formation of the Rh(CO)₃⁺/H⁻ ion pair in electron collisions with free RhH(CO)₃ molecules
functional: PBE0-D3(BJ)//ωB97X-D3(BJ)
remark: not checked against measurements
0 K thermochemical threshold energy: 9.84 eV

gas-phase dissociative ionization e⁻ + WO2(NMe2) → WO2⁺ + NMe2 + 2 e⁻
functional: PBE0-D3(BJ)//ωB97X-D3(BJ)
remark: not checked against measurements
0 K thermochemical threshold energy: 13.02 eV

ionizing electron–TaO(NH₂)₃ collision producing TaO(NH₂)₂ + NH₂⁺ + 2e in the gas phase
functional: CCSD(T)//ωB97X-D3(BJ)
remark: not checked against measurements
0 K thermochemical threshold energy: 15.54 eV

OH⁻ formation from SiH₃(OH) by gas-phase DEA with loss of neutral SiH₃
functional: ωB97M-V//ωB97X-D3(BJ)
remark: not checked against measurements
0 K thermochemical threshold energy: 3.55 eV